rhenium beryllium aluminum silicide (Re₃BeAlSi₄) (space group Cm) was studied in LDA, where its attenuation length at a wavelength of 30.4 nm from time-dependent DFT equals 72.3 nm, its attenuation length at a wavelength of 58.4 nm from time-dependent DFT equals 11.1 nm, its reflectance at a wavelength of 30.4 nm from time-dependent density functional theory equals 0.35 % and its reflectance at a wavelength of 58.4 nm from time-dependent density functional theory equals 41.5 %.
Ba1 P4 S1 (space group P2₁/m) was studied in LDA, where its attenuation length at a wavelength of 30.4 nm from time-dependent DFT equals 140.6 nm, its attenuation length at a wavelength of 58.4 nm from time-dependent DFT equals 14.0 nm, its reflectance at a wavelength of 30.4 nm from time-dependent density functional theory equals 0.32 %, its reflectance at a wavelength of 58.4 nm from time-dependent density functional theory equals 9.5 % and its optical penetration depth at 30.4 nm divided by that at 58.4 nm equals 10.0.